Ru(0001) surface with a monolayer of hydrogen adsorbed at fcc hollow sites, C atom (bonded to 2 H and 2 C; one of 2 alike) of intact adsorbed BuNH2, coverage = 0.99/nm2 by r2SCAN on r2SCAN+rVV10 geometries (remark: the hole is probably overscreened in this small cell) → final-state partial charge on C from Bader analysis, including the charge of the core hole -1.07 e, gain in QTAIM electron population of the adsorbate due to the core hole (exaggerates the charge transfer) 0.28
a-Al2O3 (7.2 OH/nm²), C atom (bonded to H, 2 C and Mg; one of 2 alike) of intact adsorbed MgCp2, coverage = 0.90/nm2 by r2SCAN on r2SCAN+rVV10 geometries (remark: one small patch, and a learned potential made the glass; the surface is metastable, as it has a lower form; partly dissociated, with a bond stretched by over 18%; a bond of the surface opens) → ground-state Bader charge of C -0.27 e, final-state partial charge on C from Bader analysis, including the charge of the core hole -1.30 e, gain in QTAIM electron population of the adsorbate due to the core hole (exaggerates the charge transfer) 0.11, max–min spread in initial-state C 1s chemical shifts among like atoms 0.08 eV
surface-hydroxylated m-HfO2(-111) (2.3 OH_t and 2.3 OH_br per nm²), C atom (in C6H18HfN3O3; bonded to 2 H, N and O) of the adsorbed product of the step O-Hf(NMe2)3* + O3 → O-Hf(NMe2)2(NMeCH2-OOOH)* (earlier: Hf(NMe2)4 binds at O-H and loses NMe2 as HNMe2), coverage = 0.76/nm2 by r2SCAN on r2SCAN+rVV10 geometries (remark: the product may have lower forms) → ground-state Bader charge of C 0.83 e, final-state partial charge on C from Bader analysis, including the charge of the core hole -0.26 e, gain in QTAIM electron population of the adsorbate due to the core hole (exaggerates the charge transfer) 0.17
amorphous SiO2 after drying, with 1.4 free OH/nm² and exposed, strained Si centers, C atom (bonded to 3 H and Si; C-Si 1.86 Å; one of 2 alike) of intact adsorbed SiMe3(NMe2), coverage = 0.69/nm2 by r2SCAN on r2SCAN+rVV10 geometries (remark: one small patch, and a learned potential made the glass; the surface is metastable, as it has a lower form) → ground-state Bader charge of C -0.75 e, final-state partial charge on C from Bader analysis, including the charge of the core hole -1.39 e, gain in QTAIM electron population of the adsorbate due to the core hole (exaggerates the charge transfer) 0.07, max–min spread in initial-state C 1s chemical shifts among like atoms 0.13 eV
uncovered (111) face of CoSi2 with a terminal silicon–cobalt–silicon trilayer, C atom (in C4H10AlO; bonded to 3 H and Al) of reacted AlMe2(OiPr) (split into C4H10AlO (on Co and Si) and CH3 (on Si)), coverage = 0.91/nm2 by r2SCAN on r2SCAN+rVV10 geometries (remark: other products may be lower) → ground-state Bader charge of C -0.74 e, final-state partial charge on C from Bader analysis, including the charge of the core hole -1.36 e, gain in QTAIM electron population of the adsorbate due to the core hole (exaggerates the charge transfer) 0.57
H/Si(100)-(2×1) (1 ML, one H per dimer atom), C atom (in C3H8N; bonded to 3 H and C) of the adsorbed product of the step Si-H* + Hf(NEtMe)4 → Si-NEtMe* + HfH(NEtMe)3, coverage = 0.85/nm2 by r2SCAN on r2SCAN+rVV10 geometries (remark: the product may have lower forms) → ground-state Bader charge of C 0.00 e, final-state partial charge on C from Bader analysis, including the charge of the core hole -1.12 e, gain in QTAIM electron population of the adsorbate due to the core hole (exaggerates the charge transfer) 0.13
a-InGaZnO4 (6.9 OH/nm²), C atom (in CO; bonded to O, and to O and In of the surface) of reacted CO (turned into CHO2 (with OH from the slab, on In and Zn)), coverage = 0.86/nm2 by r2SCAN on r2SCAN+rVV10 geometries (remark: one small patch, and a learned potential made the glass; the surface is metastable, as it has a lower form; other products may be lower; less sure, as electrons probably drifted into a level that the hole pulls down) → final-state partial charge on C from Bader analysis, including the charge of the core hole 0.46 e, gain in QTAIM electron population of the adsorbate due to the core hole (exaggerates the charge transfer) 1.10
β-Si3N4, N vacancy next to a substitutional C impurity at the N site, charge +2, on the N site with 3 Si at 1.73 Å and the N site with 3 Si at 1.73 to 1.74 Å, atom: C with 3 Si at 1.68 to 1.78 Å, part of the defect by DFT-r2SCAN → ground-state Bader charge of C -2.68 e
monoclinic ZrO2 in P21/c, C at an interstitial site, charge +2, atom: C with 2 O at 1.31 to 1.33 Å and 2 Zr at 2.37 to 2.64 Å, part of the defect by DFT-r2SCAN → ground-state Bader charge of C 1.17 e
adsorbate-free W(110), C atom (in C2H4O; bonded to 3 H and C, and to W of the surface) of reacted acetic acid (split into C2H4O (on W) and O (on W)), coverage = 0.88/nm2 by r2SCAN on r2SCAN+rVV10 geometries (remark: other products may be lower) → ground-state Bader charge of C -0.10 e, final-state partial charge on C from Bader analysis, including the charge of the core hole -1.12 e, gain in QTAIM electron population of the adsorbate due to the core hole (exaggerates the charge transfer) 0.63
bare RuAl(110), C atom (bonded to 3 H and N; C-N 1.44 Å; one of 2 alike) of intact adsorbed Ti(NMe2)4, coverage 1.00 per nm² by r2SCAN on r2SCAN+rVV10 geometries → ground-state Bader charge of C 0.37 e, final-state partial charge on C from Bader analysis, including the charge of the core hole -0.74 e, gain in QTAIM electron population of the adsorbate due to the core hole (exaggerates the charge transfer) 0.60
pristine NiAl (110) facet, C atom (bonded to 2 H and 2 C; one of 2 alike) of intact adsorbed BuSH, coverage = 1.08/nm2 by r2SCAN on r2SCAN+rVV10 geometries → ground-state Bader charge of C 0.04 e, max–min spread in initial-state C 1s chemical shifts among like atoms 0.19 eV
adsorbate-free Pt(111), C atom (in C8H10O2Ru; bonded to 2 H, C and Ru; one of 2 alike) of the adsorbed product of the step Ru(dmbd)(CO)3 → Ru(dmbd)(CO)2* + CO* (dmbd = 2,3-dimethylbutadiene), coverage = 0.94/nm2 by r2SCAN on r2SCAN+rVV10 geometries (remark: the program warned about the relaxation's electronic state; the product may have lower forms) → ground-state Bader charge of C -0.11 e, final-state partial charge on C from Bader analysis, including the charge of the core hole -1.21 e, gain in QTAIM electron population of the adsorbate due to the core hole (exaggerates the charge transfer) 0.80
hydroxylated (0001) surface of hexagonal La2O3 with 10.0 OH groups per nm², C atom (in C2H5S; bonded to 2 H, C and S) of reacted EtSH (split into C2H5S (on La) and H (on O)), coverage = 0.83/nm2 by r2SCAN on r2SCAN+rVV10 geometries (remark: one of several forms of this termination; the surface is metastable, as it has a lower form; other products may be lower) → ground-state Bader charge of C -0.03 e
bare Mo(110), C atom (in C4H9S; bonded to 2 H, C and S) of reacted BuSH (split into C4H9S (on Mo) and H (on Mo)), coverage 0.89 per nm² by r2SCAN on r2SCAN+rVV10 geometries (remark: other products may be lower) → ground-state Bader charge of C -0.09 e, final-state partial charge on C from Bader analysis, including the charge of the core hole -1.05 e, gain in QTAIM electron population of the adsorbate due to the core hole (exaggerates the charge transfer) 0.71
adsorbate-free Co(0001), C atom (in C5O5W; bonded to O and W, and to 3 Co of the surface) of reacted W(CO)6 (split into C5O5W (on Co) and CO (on Co)), coverage = 1.19/nm2 by r2SCAN on r2SCAN+rVV10 geometries (remark: other products may be lower) → ground-state Bader charge of C 0.38 e, final-state partial charge on C from Bader analysis, including the charge of the core hole -0.29 e, local spin moment m_s(C) in the ground state -0.06 μB, local spin moment of C in the presence of the core hole -0.12 μB, gain in QTAIM electron population of the adsorbate due to the core hole (exaggerates the charge transfer) 1.09
0.25 ML O(fcc)/Ir(111)-(2×2), C atom (bonded to 3 H and N; one of 8 alike) of intact adsorbed Ti(NMe2)4, coverage = 0.98/nm2 by r2SCAN on r2SCAN+rVV10 geometries (remark: partly dissociated, with a bond stretched by over 18%) → ground-state Bader charge of C 0.28 e, final-state partial charge on C from Bader analysis, including the charge of the core hole -0.81 e, gain in QTAIM electron population of the adsorbate due to the core hole (exaggerates the charge transfer) 0.54, max–min spread in initial-state C 1s chemical shifts among like atoms 0.69 eV
H-terminated Si0.5Ge0.5(100)-(2×1) (one H per dimer atom), C atom (in CH3O2; bonded to 2 H and 2 O) of reacted HCOOH (turned into CH3O2 (with H from the slab, on Si)), coverage = 0.82/nm2 by r2SCAN on r2SCAN+rVV10 geometries (remark: one random arrangement of the alloy; other products may be lower) → ground-state Bader charge of C 1.05 e, final-state partial charge on C from Bader analysis, including the charge of the core hole -0.05 e, gain in QTAIM electron population of the adsorbate due to the core hole (exaggerates the charge transfer) 0.19
hydroxyl-covered anatase TiO2(001) with a terminal OH density of 4.7 × 10¹⁴ cm⁻², C atom (in C6H18N3Ti; bonded to 3 H and N; one of 6 alike) of the adsorbed product of the step O-H* + Ti(NMe2)4 → O-Ti(NMe2)3* + HNMe2, coverage = 0.78/nm2 by r2SCAN on r2SCAN+rVV10 geometries (remark: the real surface's full reconstruction is left out; the product may have lower forms) → ground-state Bader charge of C 0.36 e, final-state partial charge on C from Bader analysis, including the charge of the core hole -0.76 e, gain in QTAIM electron population of the adsorbate due to the core hole (exaggerates the charge transfer) 0.09, max–min spread in initial-state C 1s chemical shifts among like atoms 0.07 eV
clean (100) facet of the cubic polymorph of TaN (distorted structure), C atom (bonded to 3 H and Si) of intact adsorbed SiMe2(NMe2)2, coverage = 0.65/nm2 by r2SCAN on r2SCAN+rVV10 geometries (remark: the thin slab distorts; the surface is metastable, as it has a lower form; partly dissociated, with a bond stretched by over 18%; the hole is probably overscreened in this small cell) → final-state partial charge on C from Bader analysis, including the charge of the core hole -1.40 e, gain in QTAIM electron population of the adsorbate due to the core hole (exaggerates the charge transfer) 0.57
adsorbate-free Cu(111), C atom (bonded to H, N and 2 C; one of 2 alike) of intact adsorbed SiH3(NiPr2), coverage = 1.14/nm2 by r2SCAN on r2SCAN+rVV10 geometries (remark: at best metastable, as a reacted form is lower; the hole is probably overscreened in this small cell) → final-state partial charge on C from Bader analysis, including the charge of the core hole -0.72 e, gain in QTAIM electron population of the adsorbate due to the core hole (exaggerates the charge transfer) 0.51